Calculated properties

* polar o-HfO₂ co-doped on the cation sublattice with Y (3.12%) and Nb (3.12%), stress-free, one quasi-random Hf30YNbO64 cell: HSE06 hybrid DFT (remark: not checked against measurements) calculated band-gap energy (counting any defect levels) 4.76 eV
* pristine W(110), reaction HfI4 → HfI3* + I* at a full inhibitor layer of bis(dimethylamino)dimethylsilane (bound by SiMe2(NMe2)2 → SiC4H12N* + C2H6N*; 1.3 per nm²), 1.48 nm² cell, gas at 10 Pa: transition-state theory on optB88-vdW//r2SCAN+rVV10 (remark: not checked against measurements; from a constrained structure, not a true saddle; the inhibitors move aside, over an unknown barrier; the rate leaves out the wait in a deeper state, so may be far too fast; the top may be a constrained point on the way into the layer; with estimated vibrations) log10 of the forward rate constant from the adsorbed state (s⁻¹) at 250 °C -1.4
* In-Ga-Zn oxide (amorphous, 3:1:2 metal atomic ratio), Zn atom (bonded to 4 O; 3.85 Å from the defect) at an O vacancy holding one H (charge +1; as H on metal; the missing O was bonded to 3 In and 1 Zn; nearest metals Zn at 1.7 Å, In at 2.2 Å, In at 2.5 Å, In at 2.6 Å and In at 3.4 Å): r2SCAN meta-GGA (remark: not checked against measurements; a learned potential made the glass; includes a lasting rearrangement of the glass; without the cell's charged background, about 0.2 eV higher per unit of positive charge; with the core hole its sign may differ) initial-state Zn 1s core-level binding energy shift relative to the Zn average in the defect-free film 0.43 eV, Zn 1s BE shift (initial state only, same atom, defective minus pristine) 0.01 eV
* interstitial hydrogen in amorphous indium zinc oxide (In:Zn = 2:1), charge +1, as a hydroxyl whose O is bonded to In at 2.13 Å, Zn at 2.25 Å, In at 2.28 Å, with the next O 1.58 Å from H: r2SCAN meta-GGA (remark: a learned potential made the glass; this method's wavenumbers just missed their lab check) harmonic vibrational frequency of the O-H stretch 2667 1/cm, O–H bond length 1.018 angstrom, Bader charge on H 0.62 e
* the gas-phase dissociative ionization e⁻ + SeI2 → SeI⁺ + I + 2 e⁻: ωB97M-V//ωB97X-D3(BJ) (remark: not checked against measurements) thermodynamic threshold energy at 0 K 10.24 eV
* aqueous H⁺ dissociation ([WO₂(H₃SiO₄)(OH)(H₂O)₂] = [WO₃(H₃SiO₄)]⁻ + 2 H₂O + H⁺), ligand, in any protonation state: silicate: ωB97M-V/C-PCM//B3LYP-D4 with no outer waters and a literature proton hydration energy (remark: the same calculation in ωB97M-V/SMD missed its lab check) pK_a at 25 °C 2.6
* In-Ga-Zn oxide (amorphous, 4:2:3 metal atomic ratio), In atom (with a share of the trapped electrons; neighbours O at 2.07, 2.09, 2.13 and 2.61 Å; nearest metal In at 2.75 Å; 3.02 Å from the defect) at interstitial H (charge -1; as a hydroxyl; nearest metals In at 2.6 Å, In at 2.7 Å, In at 3.0 Å, Zn at 3.0 Å and In at 3.2 Å): HSE06 ΔSCF on r2SCAN geometries (remark: not checked against measurements; a learned potential made the glass; metals trap two of the electrons, and in HSE06 such forms are almost never as stable as charge +1; without the cell's charged background, about 0.2 eV higher per unit of positive charge) In 3d chemical shift in binding energy, referenced to the average of all In sites in the defect-free film -0.58 eV
* In (single atom) / free-standing pristine 1L 1T-ZrS₂: RPBE on r2SCAN+rVV10 geometries (remark: the same calculation in r2SCAN+rVV10 missed its lab check) adsorption energy at the most stable site, relative to the isolated atom (positive = bound) 1.99 eV
* gas-phase reaction SbH2(NEt2) → SbH2(NHEt) + C2H4: PBE0-D3(BJ) (remark: not checked against measurements) reaction enthalpy at 298 K 84.7 kJ mol⁻¹, ΔrS(298 K, 1 bar) 165 J/(mol K)
* WC [P-6m2], Co migration by the vacancy mechanism, on W's site, paired with a vacancy of W: r2SCAN meta-GGA Bader charge on Co in the most stable configuration 0.59 e, μ(Co) in the lowest-energy state 0.82 Bohr magnetons, ground-state relaxation volume -5.9 Å³, minimum Co-C distance in the ground state 2.16 angstrom, minimum Co-W distance in the ground state 2.79 angstrom
* Si_Mo in Mo(110)/a-SiO₂/Mo(110) (O excess of 1.8 nm⁻²), in the electrode's outer plane at interface 1, at a site bonded to 6 Mo + 2 O, 8.9×10¹³ per cm²: LAK (remark: one site in one model; includes another atom's leaving its site; includes a wider rearrangement of the stack; only its sign was checked against measurements) ΔΦ_e, positive for increasing effective work function 0.00 eV
* bare Ru(0001), reaction Hf(NEtMe)4 → C12H31HfN4* + H* (by C-H scission; Hf(NEtMe)4 = tetrakis(ethylmethylamido)hafnium) at a full inhibitor layer of pyridine (bound by pyridine → pyridine*; 2.5 per nm²), 1.57 nm² cell, gas at 10 Pa: transition-state theory on r2SCAN+rVV10 (remark: not checked against measurements; assumes that the H is carried off; the inhibitors move aside, over an unknown barrier; with estimated vibrations) lg(r_net / s⁻¹) per site, competing pathways excluded, T = 150 °C -5.8, lg(r_net / s⁻¹) per site, competing pathways excluded, T = 250 °C -6.0, lg(r_net / s⁻¹) per site, competing pathways excluded, T = 350 °C -6.1
* a free-standing (100) film of 4 cation layers cut from θ (C2/m) Al2O3, indexed on a 11.8 × 2.9 × 5.6 Å cell, bare: HSE06 on r2SCAN+rVV10 geometries (remark: not checked against measurements; the k-mesh can miss a band edge) electron affinity E_vac − E_C (bulk E_C, avg. of both faces) 1.22 eV
* reaction Ir(acac)3(g) + 57/2 O3(g) → Ir(s) + 9 CO2(g) + 6 CO(g) + 57/2 O2(g) + 21/2 H2O(g), acac: acetylacetonate: optB88-vdW//rev-vdW-DF2 (remark: this method missed its lab check, putting depositions too far uphill) electronic energy of reaction -90.88 eV, ΔG at 200 °C with each gas at 1 bar -108.47 eV, ΔG at 300 °C with each gas at 1 bar -112.11 eV, ΔG at 400 °C with each gas at 1 bar -115.68 eV
* a 3-atom Ti cluster on bare Si(100), with buckled dimers (p(2×2)), lowest form found, unreacted with the surface: rev-vdW-DF2 (remark: the same calculation in r2SCAN+rVV10 missed its lab check; may include a change of the surface itself; an atom lies within the surface; rests on an intact structure that is metastable against reacting with the surface; the flat form isn't level) energy gain per atom on clustering of isolated adatoms (positive if clustering is favorable) -0.20 eV, detachment energy of one atom to an isolated adatom 0.40 eV, per-atom energy with the bulk metal as zero 0.17 eV, energy released per atom on forming the adsorbed cluster from free gas-phase atoms (positive if exothermic) 5.21 eV
* layered hexagonal (held flat) AlN with Mg on 16.7% of the cation sites and Ta on 8.33% of the cation sites, stress-free, one quasi-random Al36Mg8Ta4N48 cell: r2SCAN+rVV10 (remark: not checked against measurements) energy above the wurtzite phase 121.9 meV per formula unit
* the gas-phase dissociative ionization e⁻ + WCl5 → WCl4⁺ + Cl + 2 e⁻: ωB97M-V//ωB97X-D3(BJ) (remark: not checked against measurements) thermodynamic threshold energy at 0 K 10.90 eV
* surface dissociation step Ni(CH₂CHCH₂)₂* + * → Ni(CH₂CHCH₂)(CH₂CHCH)* + H* on Ni/Si-terminated NiSi(111): harmonic transition-state theory on rev-vdW-DF2 (remark: this method missed its lab check on barriers) log10 k_fwd (s⁻¹) at 200 °C 1.9, log10 k_fwd (s⁻¹) at 300 °C 3.8, log10 k_fwd (s⁻¹) at 400 °C 5.2, log₁₀(k_−1/s⁻¹), reverse step, per site with θ = 1 for each reacting adsorbate, T = 300 °C -3.5, log₁₀ of the surface reaction probability per collision from the gas phase at 300 °C 0.0
* monoclinic HfO2 [P21/c], interstitial Ti, charge +4, atom: Ti with 5 O at 1.83 to 1.97 Å and 2 Hf at 2.62 to 2.83 Å, part of the defect: PBEsol ΔSCF on r2SCAN geometries (remark: such values missed their lab check, which had only other elements; less sure, as charge may have moved towards the hole) ΔE_B(Ti 2p) relative to Ti_Hf (q = 0) 0.35 eV
* one Br atom on defective freestanding ML h-BN (single V_N), the relaxed defect's two sides differ, and one is called the upper, where it lands from below: r2SCAN+rVV10 calculated Γ-point energy gap E_g in a supercell with 71 sheet atoms 4.31 eV
* gas-phase reaction Al(C2H5)Br2 → AlBr2 + C2H5: CCSD(T)//PBE0-D3(BJ) (remark: not checked against measurements) reaction enthalpy at 298 K 322.2 kJ mol⁻¹
* neutral Be atom interacting with a neutral Tl atom in vacuum, lowest electronic state found: scalar-relativistic r2SCAN highest occupied molecular orbital energy at a separation of 0.45 Å -5.12 eV, highest occupied molecular orbital energy at a separation of 0.5 Å -5.14 eV, highest occupied molecular orbital energy at a separation of 0.6 Å -5.20 eV, highest occupied molecular orbital energy at a separation of 0.7 Å -5.89 eV, highest occupied molecular orbital energy at a separation of 0.8 Å -5.53 eV, highest occupied molecular orbital energy at a separation of 0.9 Å -5.40 eV
* an uncharged 180° domain wall in a CuInP2S6-type monolayer of CuInP2S6, at -2% biaxial strain, started between two rows of mobile ions, two walls per 4 cells: DFT (PBEsol) (remark: not checked against measurements; the wall may be at a saddle, and functionals differ widely) domain wall energy (negative if stripe domains are favored) -6.64 meV/Å, wall width (from the steepest gradient between rows) 5.2 Å, ratio of the peak polar displacement between domain walls to that of the monodomain layer 1
* gas-phase electron-impact dissociative ionization Cu(CO)₂ + e⁻ → CO⁺ + Cu(CO) + 2e⁻: r2SCAN-D4//ωB97X-D3(BJ) (remark: not checked against measurements) thermodynamic threshold energy at 0 K 15.43 eV
* Ruddlesden-Popper phase Sr₅Ti₄O₁₃, (001) film clamped to the lattice of SrRuO3, space group Cc, the ideal Ruddlesden-Popper cell's axes a ≤ b: DFT (PBEsol) (remark: the same calculation in PBEsol on the r2SCAN+rVV10 structure missed its lab check; its symmetry isn't settled) aa component of the electronic dielectric tensor 5.80, ε_∞ along b 5.80, ε_∞ along c 5.66
* the reaction Rh(CH2CHCH2)2(CH2CHCH)* → Rh(CH2CHCH2)2* + CH2CHCH* on Al/Rh-terminated RhAl(110): optB88-vdW//rev-vdW-DF2 (remark: this method puts whole depositions too far uphill) reaction energy at infinite separation of the adsorbed species -0.20 eV
* H_i in a melt-quenched a-InGaZnO₄ model, dT/dt = -3 K/ps during the quench, 168-atom sample no. 3: DD-PBE0 + transition-state theory with r2SCAN prefactors (remark: a learned potential made the glass; the activation energy is too high, to judge by measurements) log10 of the defect diffusion coefficient in cm²/s for charge state +1 at 100 °C -16.6, log10 of the defect diffusion coefficient in cm²/s for charge state +1 at 200 °C -13.5, log10 of the defect diffusion coefficient in cm²/s for charge state +1 at 300 °C -11.5, log10 of the defect diffusion coefficient in cm²/s for charge state +1 at 400 °C -10.1
* the reaction N2H4* + O* → NH2NH* + OH* on Mo/N-terminated β-Mo2N(001): rev-vdW-DF2 d_TS(N-H), breaking bond 1.28 angstrom, TS H···O distance (bond formation) 1.19 angstrom, magnitude of the imaginary frequency at the transition state in the rigid-slab approximation 607 1/cm, net adsorbate charge at the transition state from Bader analysis -0.99 e
* aluminum nitride (AlN), substitutional carbon on the nitrogen site, net spin 0 μB at charge +5 and 1 μB at charge +4, in a metastable form at charge +4: HSE06 hybrid DFT (remark: it has rearranged away from the named sites; an unsure charge correction; such barriers missed their lab check, and real ones can be far lower) classical barrier for hole capture at charge state +4 (configuration-coordinate diagram) 0.10 eV, Marcus barrier height for hole trapping at the defect with charge +4 0.10 eV
* Mo(C6H6)2 adsorbed on α-cristobalite SiO2(101) with 2.4 OSiMe3 and 2.4 OH per nm², coverage 0.61 per nm², intact: r2SCAN+rVV10 (remark: one of several forms of this termination) substrate deformation energy E_def,sub 0.02 eV, adsorbate deformation energy 0.01 eV, interaction energy of the strained adsorbate and surface in the distortion/interaction analysis -0.56 eV, adsorption energy contribution from nonlocal vdW correlation -0.38 eV
* amorphous Ga-Zn oxide (Ga:Zn = 5:1), Ga atom (neighbours O at 1.80, 1.88 and 1.88 Å; nearest metal Ga at 2.67 Å; 1.84 Å from the defect) with the most spin in its sphere at an O vacancy holding one H (charge 0; as H on metal; the missing O was bonded to 3 Ga; nearest metals Ga at 1.5 Å, Ga at 1.8 Å, Ga at 2.1 Å, Ga at 3.2 Å and Ga at 3.7 Å): HSE06 on r2SCAN geometries (remark: a learned potential made the glass; this form is never the stable one in HSE06) atomic s spin population ρ_s in the PAW sphere 0.086 electrons, on-site p spin magnetisation within the PAW radius 0.110 electrons, d spin density integrated over the atom's PAW sphere 0.013 electrons
* ε-NiIn [P6/mmm], (11-20) top surface, current in that plane and perpendicular to [0001], single crystal with fully diffuse surfaces: r2SCAN + a Boltzmann size-effect model (remark: not checked against measurements; its bulk resistivity comes from a calculation that missed its lab check) 295 K resistivity of a 5 nm-thick film 45.4 μΩ·cm, 295 K resistivity of a 10 nm-thick film 34.7 μΩ·cm, 295 K resistivity of a 20 nm-thick film 28.7 μΩ·cm